First-principles data

wurtzite Al₀.₆₇Sc₀.₃₃N(0001) thin-film capacitor with its top and bottom Mo(110) electrodes shorted together, 8 cation planes thick, ordered alloy with zigzag chains of the rarer cation, bcc Mo strained to fit the film, abrupt single-domain model, with 1/3 H added for each outermost cation at its top interface, polarized toward the top interface, at the interface that the polarization points toward / r2SCAN+rVV10 (remark: not checked against measurements) / height of the film's outermost N atom relative to its last cation plane -0.38 Å
zero-bias junction of w-Al₀.₆₇Sc₀.₃₃N(0001) with Ti-terminated TiN(111) on both sides, 8 cation planes thick, ordered alloy with zigzag chains of the rarer cation, rock-salt TiN strained to fit the film, abrupt single-domain model, with 1/3 H added for each outermost cation at its top interface, polarized away from the top interface, at the interface that the polarization points away from / r2SCAN+rVV10 (remark: not checked against measurements; the electrode is strained by up to 5.6%) / height of the film's outermost N atom relative to its last cation plane 0.87 Å